Calculated properties

compound & symmetry & system & theory & remark & ΔE_sub [eV] \\
\hline
monoclinic Pb2CoTeO6 & #12 & Ni_{Co}, 1 in every 4 substituted & HSE06 & doubtful: it includes the strain energy of another functional's geometry & 0.29 \\
Rb2HgGeSe4 & I-4 & Ra substituting for Rb (8-fold site), 1 in 8 & PBEsol & - & -0.94 \\
ZrIn2Al & #139 & Si_{Al}, 1 in every 9 substituted & PET-OMat-S (machine-learned potential) & - & 0.24 \\
VNi2Zn & #123 & Al_{Zn}, 1 in every 8 substituted & r²SCAN+SOC & - & -0.69 \\
CsRbCd2Sb2 & #99 & In_{Cd}, 1 in every 8 substituted & PBEsol & - & 0.06 \\
tetradymite (Bi2Te2S) & #166 & Si_{Bi}, 1 in every 14 substituted & LDA & doubtful: it includes the strain energy of another functional's geometry & 1.46 \\
Ba3SiO5 & #140 & Zn_{Si}, 1 in every 4 substituted & r²SCAN & - & 8.86 \\
InAl4BAs6 & #156 & S_{As} (site 4 of 6), 1 in every 24 substituted & PET-OMat-S (machine-learned potential) & - & -0.20 \\
MoRh6Sn & #123 & Bi_{Sn}, 1 in every 4 substituted & r²SCAN+SOC & doubtful: it includes the strain energy of another functional's geometry & 1.46 \\
CrNi5 & #189 & Pd_{Ni} (next to 3 Cr and 9 Ni), 1 in every 30 substituted & r²SCAN & - & 0.20 \\
SrPdZnGe2 & I-4m2 & In substituting for Pd, 1 in 5 & rVV10 & doubtful: it includes the strain energy of another functional's geometry & 1.14 \\
Zr5Pb3 & #193 & Ti_{Zr} (8-fold site), 1 in every 20 substituted & HSE06 & - & 0.32 \\
Mn3Pd4In & I4/mmm & Cd substituting for In, 1 in 4 & r²SCAN & - & 0.35 \\
gamma-TiAl & P4/mmm & In substituting for Al, 1 in 16 & SevenNet-0 (machine-learned potential) & - & 0.59 \\
LiBa3Ta2O9 & #164 & Zr_{Ta}, 1 in every 6 substituted & HSE06 & doubtful: the cell isn't fully relaxed & 2.56 \\
Y4Pd2Ag & #166 & Cd_{Pd}, 1 in every 8 substituted & PBEsol & - & 1.13 \\
Ba2Ag3GaSn4 & P-4m2 & In substituting for Ag (4-fold site), 1 in 12 & r²SCAN+SOC & doubtful: it includes the strain energy of another functional's geometry & -0.35 \\
Mg3Y3Ir2Al & P31m & Pd substituting for Ir, 1 in 6 & r²SCAN+rVV10 & doubtful: it includes the strain energy of another functional's geometry & -0.20 \\
2Ha-TaSe2 & - & As_{Ta}, 1 in every 8 substituted & HSE06+D3(BJ) & doubtful: it includes the strain energy of another functional's geometry & 3.71 \\
beta-Y2Si2O7 & #12 & Ru_{Si}, 1 in every 6 substituted & PBEsol & - & 8.06 \\
Sr2Ru2O7 & I41/amd & Cl substituting for O (next to 4 Sr), 1 in 28 & PBEsol & doubtful & 1.57 \\
B1 CrN & - & As_{Cr}, 1 in every 16 substituted & HSE06 & not the ground state & 4.09 \\
K2ScBiTe4 & #10 & As_{Te} (next to 2 Bi, 3 K and 1 Sc), 1 in every 16 substituted & LDA & doubtful: it includes the strain energy of another functional's geometry & 1.55 \\
M'-type YTaO4 & - & Cd_{Y}, 1 in every 4 substituted & HSE06 & doubtful: it includes the strain energy of another functional's geometry & 9.94 \\
T′-La2CuO4 & I4/mmm & Ta substituting for La, 1 in 10 & MACE-MPA-0 (machine-learned potential) & - & 0.30 \\
hexagonal WSi2 & #180 & As_{W}, 1 in every 9 substituted & r²SCAN & - & 4.77 \\
Sr3Cu4As4 & #164 & Ba_{Sr} (site 2 of 2), 1 in every 9 substituted & r²SCAN+rVV10 & - & 0.25 \\
Hg5Zn3Te8 & #1 & Al_{Zn} (site 2 of 3), 1 in every 6 substituted & PBEsol & - & 0.53 \\
KNaLaNbO5 & #129 & Ta_{Nb}, 1 in every 4 substituted & PET-OMat-S (machine-learned potential) & - & -0.99 \\
Ge2N2O & #8 & W_{Ge}, 1 in every 12 substituted & PBEsol & doubtful: it relaxed to a cell whose proportions differ from the given one's by over 8% & 1.92 \\
chalcopyrite CuAlTe2 & - & Mn_{Cu}, 1 in every 8 substituted & vdW-DF2 & doubtful: it includes the strain energy of another functional's geometry & 0.87 \\
CoNi2Al4 & #166 & Fe_{Ni}, 1 in every 8 substituted & HSE06 & - & 2.57 \\